DFT results

According to r2SCAN+rVV10, a Ti atom (in C9H24N3Ti; bonded to 3 N, and to 2 Si and Ti of the surface) of reacted Ti(NEtMe)4 (split into C9H24N3Ti (on Si and Ti) and C3H8N (on Ti)) on clean C54-TiSi₂(001) slab (θ = 0.64 nm⁻²) (remark: the thin slab distorts; the surface is metastable, as it has a lower form; other products may be lower) has a smallest bond length d(Ti–N) of 1.95 Å, a longest Ti–N bond length of 2.10 Å, a closest Ti–Si contact distance to the surface of 2.66 Å, a d_max(Ti–Si) to the surface of 2.67 Å, a d(Ti_ads–Ti_surf) of 3.40 Å and a height above the topmost non-hydrogen atom of the adsorbate-free surface of 2.2 Å.